Compound; Symmetry; Theory; Computed smallest direct gap [eV]
RbSc5Te4Se4; Cm; HSE06; 1.482